{"formula": "(2×2) phase of fcc-site O on Ir(111) at 1/4 ML coverage", "case": "surface Ir atom (bonded to 9 Ir, and to F of the adsorbate; 1.2 Å below the adsorbate-free surface's top heavy atom; one of 2 alike) beside intact adsorbed WF6, coverage = 0.98/nm2", "xc": "PBEsol ΔSCF on r2SCAN+rVV10 geometries", "remark": "its lab check passed, but had no case like this; partly dissociated, with a bond stretched by over 18%; a bond of the surface opens", "core-level Ir 4f7/2 binding energy (from the Fermi level, calibrated to one measured line) [eV]": 60.64, "core-level Ir 4f7/2 binding-energy shift (relative to the substrate's own line) [eV]": -0.16}